{"compound": "Br/Ge(100) at a coverage of 6.3 nm⁻² (substrate initially bare with p(2×2) buckled dimers)", "system": "recoil ejection of GeBr from the surface, GeBr with 3 Ge-Ge bonds to the surface given 7.012 eV of translational energy straight out along the normal, its Ge starting 2.18 Å under the highest atom, single run in a 1.28 nm² cell at 0 K", "method": "r2SCAN molecular dynamics", "atomic-sphere magnetic moment of the GeBr group at t = 190.74 fs [μB]": 0.00, "atomic-sphere magnetic moment of the GeBr group at t = 240.33 fs [μB]": 0.29, "atomic-sphere magnetic moment of the GeBr group at t = 295.15 fs [μB]": 0.25}